According to rev-vdW-DF2, the band of the Si-O stretch of O bonded to Hf and Si (mixed with the antisymmetric Hf-O stretch of O bonded to Hf and Si; the lower in wavenumber of 2 such; one mode per cell) at the reacting site before the step (O)2HfCl2* + H2O → (O)2HfCl(OH)* + HCl (earlier: HfCl4 binds at O-H and loses Cl as HCl, then the grafted group loses Cl as HCl to another O-H) on a-SiO2 terminated by OH at an areal density of 4.1 nm⁻² (slab model with a cell area of 1.5 nm²) (remark: such values missed their lab check in r2SCAN+rVV10; one small patch, and a learned potential made the glass) has a harm. freq. of 981 cm^-1.